Computed values

binary-encounter-Bethe (BEB) theory on G0W0 levels//ωB97X-D3(BJ) run on gaseous RuF2Cl2, name: dichlorodifluororuthenium (remark: not checked against measurements; a ground state's spin is unsure) finished: maximum total electron-impact ionization cross section = 13.7 Å², electron energy at which the ionization cross section peaks = 86 eV
binary-encounter-Bethe (BEB) theory on G0W0 levels//ωB97X-D3(BJ) run on gaseous WO(NH2), name: amidooxotungsten (remark: not checked against measurements) finished: maximum total electron-impact ionization cross section = 10.2 Å², electron energy at which the ionization cross section peaks = 74 eV